Simulation summary

| Compound | Symmetry | Case | Functional | Calculated VBM–CBM gap [eV] |
|---|---|---|---|---|
| HgCd3S2Se2 | R3m | shear strain of +1.12% between the [0001] and [11-20] directions | TASK | 1.2 |
| lanthanum copper phosphide LaCu2P2 | P-3m1 | - | HSE06 | 0.0 |
| intermetallic Mg3Ir2RhSn3 | P-62m | - | HSE06 | 0.0 |
| intermetallic NbRuIrCo | Pmmm | - | HSEsol | 0.0 |
| Lu2O2Te | P-3m1 | biaxially strained by -1% in the (10-10) plane | r2SCAN+D4 | 0.7 |
| Ca2Hf3O8 | C2/m | +0.75% shear strain between [100] and [010] | PBEsol | 4.1 |
| ScCoNiB2 | I-4m2 | on the lattice of YCoNiB2 | HSE06 | 0.0 |
| indium aluminum nitride InAl3N4 | P3m1 | ε_[0001] = +3%, uniaxial | HSE06 | 2.2 |